{"compound": "(011) CrNi14Si surface", "space_group": "Pmmm", "method": "r2SCAN meta-GGA", "remark": "on the CrNi7 side of (011), N next to Cr, H to Cr and Ni", "r2SCAN activation energy for dissociation of adsorbed NH3 [eV]": 1.01, "r²SCAN transition state energy for dissociative chemisorption of NH3 [eV]": -0.18}
{"compound": "ThGeO", "space_group": "Pmmm", "system": "(130) surface", "method": "r2SCAN meta-GGA", "remark": "on (130), N next to Th, H to Ge and Th", "r2SCAN activation energy for dissociation of adsorbed NH3 [eV]": 0.74, "r²SCAN transition state energy for dissociative chemisorption of NH3 [eV]": -0.29}
{"compound": "(100) AlCu14Sc surface", "space_group": "Amm2", "method": "r2SCAN meta-GGA", "remark": "on the ScCu7 side of (100), N next to Sc, H to Cu and Sc", "r2SCAN activation energy for dissociation of adsorbed NH3 [eV]": 1.01, "r²SCAN transition state energy for dissociative chemisorption of NH3 [eV]": -0.27}
{"compound": "(010) Ba3OZn surface", "space_group": "Cmcm", "method": "r2SCAN meta-GGA", "remark": "on (010), N next to Ba, H to Ba and O", "r2SCAN activation energy for dissociation of adsorbed NH3 [eV]": 0.48, "r²SCAN transition state energy for dissociative chemisorption of NH3 [eV]": -0.03}
{"compound": "(100) C4Hf3Sc surface", "space_group": "Pm-3m", "method": "r2SCAN meta-GGA", "remark": "on the ScHfC2 side of (100), N next to Hf, H to C and Hf", "r2SCAN activation energy for dissociation of adsorbed NH3 [eV]": 0.73, "r²SCAN transition state energy for dissociative chemisorption of NH3 [eV]": -0.16}
{"compound": "CaLaCoCuGe2N2", "space_group": "Pmm2", "system": "(111) surface", "method": "r2SCAN meta-GGA", "remark": "on the second side of (111), N next to La, H to Ca, La and N", "r2SCAN activation energy for dissociation of adsorbed NH3 [eV]": 0.61, "r²SCAN transition state energy for dissociative chemisorption of NH3 [eV]": -0.14}
{"compound": "LuNiSn", "space_group": "Pnma", "system": "(101) surface", "method": "r2SCAN meta-GGA", "remark": "on (101), N next to Lu, H to Lu and Ni", "r2SCAN activation energy for dissociation of adsorbed NH3 [eV]": 0.61, "r²SCAN transition state energy for dissociative chemisorption of NH3 [eV]": -0.61}
{"compound": "(011) Cu3LuNiSn4Yb3 surface", "space_group": "Pmc2_1", "method": "r2SCAN meta-GGA", "remark": "on the Yb3LuCu2Sn2 side of (011), N next to Lu, H to Cu and Lu", "r2SCAN activation energy for dissociation of adsorbed NH3 [eV]": 0.82, "r²SCAN transition state energy for dissociative chemisorption of NH3 [eV]": -0.35}
{"compound": "(10-10) COSc2 surface", "space_group": "P-6m2", "method": "r2SCAN meta-GGA", "remark": "on the ScC side of (10−10), N next to Sc, H to C and Sc", "r2SCAN activation energy for dissociation of adsorbed NH3 [eV]": 0.30, "r²SCAN transition state energy for dissociative chemisorption of NH3 [eV]": -0.8}
{"compound": "Y10Ga2TeS7", "space_group": "Pm", "system": "(010) surface", "method": "r2SCAN meta-GGA", "remark": "on the Y5GaS4 side of (010), N next to Y, H to Ga and Y", "r2SCAN activation energy for dissociation of adsorbed NH3 [eV]": 0.79, "r²SCAN transition state energy for dissociative chemisorption of NH3 [eV]": -0.25, "DFT-r2SCAN energy of side-by-side NH3 dissociation products [eV]": -1.35}
{"compound": "(101) Ag4BaSr3 surface", "space_group": "Pm", "method": "r2SCAN meta-GGA", "remark": "on the Sr side of (101), N next to Ba and Sr, H to Ag and Ba", "r2SCAN activation energy for dissociation of adsorbed NH3 [eV]": 0.88, "r2SCAN NH3(g) dissociative chemisorption barrier [eV]": 0.18, "r²SCAN transition state energy for dissociative chemisorption of NH3 [eV]": 0.18}
{"compound": "(001) Mn2Si surface", "space_group": "Cmcm", "method": "r2SCAN meta-GGA", "remark": "on (001), next to Mn", "r2SCAN activation energy for dissociation of adsorbed NH3 [eV]": 1.44, "r²SCAN transition state energy for dissociative chemisorption of NH3 [eV]": -0.02, "DFT-r2SCAN energy of side-by-side NH3 dissociation products [eV]": -0.76}
{"compound": "(112) AlAu2SiTh surface", "space_group": "P4/nmm", "method": "r2SCAN meta-GGA", "remark": "on (112), nearest to Au and Th", "r2SCAN activation energy for dissociation of adsorbed NH3 [eV]": 1.03, "r²SCAN transition state energy for dissociative chemisorption of NH3 [eV]": -0.21, "DFT-r2SCAN energy of side-by-side NH3 dissociation products [eV]": -0.73}
{"compound": "(100) Ba2CuO3 surface", "space_group": "Immm", "method": "r2SCAN meta-GGA", "remark": "on (100), nearest to O", "r2SCAN activation energy for dissociation of adsorbed NH3 [eV]": 0.25, "r²SCAN transition state energy for dissociative chemisorption of NH3 [eV]": -0.27, "DFT-r2SCAN energy of side-by-side NH3 dissociation products [eV]": -0.34}
{"compound": "CaYHf8C3N7", "space_group": "P2/m", "system": "(113) surface", "method": "r2SCAN meta-GGA", "remark": "on (113), N next to Y, H to Ca, N and Y", "r2SCAN activation energy for dissociation of adsorbed NH3 [eV]": 0.56, "r²SCAN transition state energy for dissociative chemisorption of NH3 [eV]": -0.35}
{"compound": "GdCo2AsN", "space_group": "Cmcm", "system": "(112) surface", "method": "r2SCAN meta-GGA", "remark": "on the first side of (112), nearest to Gd and N", "r2SCAN activation energy for dissociation of adsorbed NH3 [eV]": 0.92, "DFT-r2SCAN energy of side-by-side NH3 dissociation products [eV]": -0.26, "r²SCAN transition state energy for dissociative chemisorption of NH3 [eV]": -0.02}